Pt-Ni-Ir-Al compound PtNiIrAl3 (P4mm); DFT-PBEsol; atomic volume: 13.2 Å³/atom